First-principles data

orthorhombic TaHfGe (space group Pnma) by r²SCAN → field gradient Vzz (Hf) 5.15 ×10²¹ V/m², field gradient's asymmetry (Hf) 0.37, quadrupole coupling size (Hf) 420 MHz, highest NQR line (Hf) 88.7 MHz, field gradient Vzz (Ta) -10.9 ×10²¹ V/m², field gradient's asymmetry (Ta) 0.14
alpha-O2AuF6 by HSE → sizes of the largest moments within atomic spheres (O) 0.28 μB
orthorhombic Sn5Ir3Sr2 (space group Ibam) by r²SCAN → nearest neighbours (Ir–Sn) 2.60 Å, nearest neighbours (Sr–Sn) 3.24 Å
trigonal LaBaNaCl6 (space group P-31c) by r2SCAN+rVV10 → electron density of states mass 41 m_e, effective density of conduction states at 300 K 6.6e+21 per cm³, distance to the next conduction band 0.00 eV, hole mass 8.3 m_e, hole density of states mass 15 m_e, effective density of valence states at 300 K 1.5e+21 per cm³
cubic Ti4Cr3SrO12 (space group Im-3) by HSE → sizes of the largest moments within atomic spheres (Cr) 3.12 μB
monoclinic RuNiMo (space group P21/m) by r²SCAN → formation energy 0.0 eV per atom
tetragonal Pt4RhTi5 (space group P4/mmm) by r²SCAN → nearest neighbours (Ti–Rh) 2.68 Å, nearest neighbours (Ti–Pt) 2.78 Å
tetragonal InCu2Y5 (space group I4/mcm) by r²SCAN → magnetisation 0.10 T, spin polarisation at Fermi level 9 %
trigonal MnCaTeO6 (space group P312) by r2SCAN+U → distance to the next valence band of its spin 0.01 eV
Ba2MgAu2 (space group Ibam) by r²SCAN → reflectance (450 nm) 52 %, reflectance (550 nm) 64 %, reflectance (633 nm) 63 %, reflectance (650 nm) 61 %
tetragonal Rh2CoHf3 (space group P4/mmm) by r²SCAN (remark: metallic, and in good metals electrons carry most of the heat) → bulk over shear modulus 3.09, longitudinal sound speed 4.38 km/s, transverse sound speed 2.08 km/s, mean sound speed 2.34 km/s, Debye temperature 272 K, minimum lattice thermal conductivity 0.72 W/(m K)
triclinic C36H20N10O10Pb2 (space group P-1) by r2SCAN+rVV10 → mean Bader charge (Pb) 1.46 e, mean Bader charge (C) 0.34 e, mean Bader charge (O) -0.84 e, mean Bader charge (N) -0.86 e, mean Bader charge (H) 0.10 e
rhombohedral Rb3B6O10Br (space group R3m) by r²SCAN → computed least direct gap 5.86 eV
Tl3HgSe2 (space group C2/m) by r2SCAN+rVV10 → nearest neighbours (Hg–Se) 2.92 Å, nearest neighbours (Tl–Se) 2.95 Å
orthorhombic Ag2BaGeSe4 (space group I222) by r2SCAN+rVV10 shifted to the HSE06 gap → refractive index at 589 nm (along a) 3.00, refractive index at 589 nm (along b) 3.00, refractive index at 589 nm (along c) 2.75
rhombohedral Co9Ta2Hf (space group R-3m) by r²SCAN → magnetisation 1.01 T, spin polarisation at Fermi level -36 %
Nb2Cu3Zn (space group P63/mmc) by r²SCAN → elastic constant (C11) 276 GPa, elastic constant (C12) 121 GPa, elastic constant (C13) 118 GPa, elastic constant (C33) 289 GPa, elastic constant (C44) 78.1 GPa
Ag2Cr3TaS8 (space group P1) by r²SCAN → sizes of spin moments (with spin-orbit coupling, Cr) 2.69 μB
Th2Np2N7 (space group Fd-3m) by r²SCAN → nearest neighbours (Np–N) 2.13 Å, nearest neighbours (Th–N) 2.35 Å
MnCrGeO6 (space group P42nm) by r2SCAN+U → mean electron effective mass 21.00 electron masses
tetragonal Ga3Zn4PtSr2 (space group P-4m2) by r²SCAN → volume 20 Å³ per atom
hexagonal Zn3Au2RhZr3 (space group P-62m) by r²SCAN → absorption of a small sphere in water (400 to 700 nm) 13 μm²/μm³, absorption of a small sphere in water (700 to 1350 nm) 6.5 μm²/μm³
Ho(C2O4)F·4H2O (space group C2/c) by r2SCAN+rVV10 → mean electron effective mass 26.00 electron masses
triclinic PuCsGeS4 (space group P-1) by r2SCAN+rVV10 → hole mass (at 7° from the normal to the ac plane) 16 m_e
hexagonal Ga3AgCa3Si2 (space group P-62m) by r²SCAN → wavelength (dip in reflectance) 400 nm, reflectance (dip in reflectance) 50 %
orthorhombic InAg3Mg2 (space group Cmmm) by r²SCAN → electrons per atom (filled shells, Ag 4d) 9.8, band centre from the Fermi level (filled shells, Ag 4d) -5.51 eV, electrons per atom (filled shells, In 5s) 1.4, band centre from the Fermi level (filled shells, In 5s) -5.96 eV, electrons per atom (filled shells, In 5p) 2.9, band centre from the Fermi level (filled shells, In 5p) -3.23 eV
monoclinic IrYF7 (space group P21/c), 193Ir Mössbauer spectrum by r²SCAN → isomer shift against Ir metal (Ir) -1.82 mm/s
orthorhombic AlGa2Ca (space group Cmcm) by r²SCAN → plasma frequency 4.68 eV, rms Fermi velocity 7.11 ×10⁵ m/s, resistivity times mean free path 17.5 ×10⁻¹⁶ Ω m², lowest plasma frequency 4.22 eV, highest plasma frequency 4.92 eV, resistivity times mean free path along best axis 15.9 ×10⁻¹⁶ Ω m²
rhombohedral In2Pd3Sc2 (space group R-3m) by r²SCAN → electrons per atom (filled shells, In 5p) 2.3, band centre from the Fermi level (filled shells, In 5p) -3.15 eV
tetragonal Zn3AgPt12 (space group P4/mmm) by r²SCAN → resistivity times mean free path along worst axis 9.67 ×10⁻¹⁶ Ω m²
tetragonal Fe2NbB2 (space group I4/mmm) by r²SCAN → log moment slope with log volume 1.56, hydrostatic bulk modulus 240 GPa
monoclinic PuCeO5 (space group C2/c) by r²SCAN → net magnetic moment 0.3 μB per atom